Simulation summary

Y2B2O4SeS (space group Cm) by LDA (remark: doubtful: it includes the strain energy of another functional's geometry) => energy of mixing from YBO2Se and YBO2S in the Cmc21 structure 5.552 meV/atom
BaNa2HfSe3S (space group Cm) by MACE-MPA-0 (machine-learned potential) => formation energy -1.46 eV per atom
RbAgTiF6 (space group P312) by r2SCAN => formation energy -3.04 eV per atom
ordered InP0.75Sb0.25 (space group R3m) by r2SCAN => lowest optical phonon at the zone centre (negative if imaginary) 33.43 cm⁻¹
stannite Cu2ZnSiTe4 (space group I-42m), ε_biax = -2.4% in the (100) plane by r2SCAN => lattice constant c 11.62 Å, density 5.838 g/cm³, mean distance to the nearest neighbour 2.551 Å, shortest distance from Te to its first shell of neighbours 2.534 Å, longest distance from Te to its first shell of neighbours 2.657 Å, strain normal to the (100) plane 2.643 % [observed: unstrained Cu2ZnSiTe4 (stannite, I-42m): density 5.77 g/cm³ (300 K, X-ray); unstrained Cu2ZnSiTe4 (tetragonal, I-42m): a = 5.98, c = 11.78 Å]
NaAgO2 (space group C2/c) by r2SCAN => mean distance from the Na site to its 6 nearest neighbours 2.448 Å
NaBaTeF (space group P4/nmm) by DD-PBE0 => theoretical band gap 4.07 eV
Pt4I3Br5 (space group P1) by PBEsol (remark: doubtful) => mean electronic relative permittivity 9.369, long-wavelength refractive index (mean over directions) 3.061